First-principles data

| Crystal | Case | Functional | Remark | Result |
|---|---|---|---|---|
| reaction RuO(tmm)* → Ru(tmm)* + O* on Ru(0001) | tmm: trimethylenemethane | RPBE//rev-vdW-DF2 | the saddle has no imaginary mode on a rigid slab | activation energy (Ea) relative to the adsorbed reactant state 0.52 eV |
| the reaction cyclo[CH2CH2CH2CHCH]* → cyclo[CH2CH2CHCHCH]* + H* on Si-terminated C49-TiSi2(021) (axes a < c < b) | - | r2SCAN+rVV10//rev-vdW-DF2 | the same calculation in rev-vdW-DF2 missed its lab check | activation energy (Ea) relative to the adsorbed reactant state 1.35 eV; apparent activation energy relative to the gas-phase reactant -0.10 eV |